Simulation summary

## WAl5 (space group P6322, No. 182), Nb-on-W substitution, 1 out of 6
PET-OMat-S (machine-learned potential) results
substitution energy: -0.5 eV

## SrRu2IrGa4 (space group R-3m), Pt substituting for Ir, 1 in 4
r2SCAN results
substitution energy: -0.4 eV

## Ga5Al3PAs7 (space group P1, No. 1), Bi-on-As substitution (site 6 of 7), 1 out of 14
r2SCAN results
substitution energy: 1.7 eV

## YPdZnGe2 (space group I-4m2), Cu substituting for Pd, 1 in 5
BEEF-vdW results
remark: doubtful: it includes the strain energy of another functional's geometry
substitution energy: 1.0 eV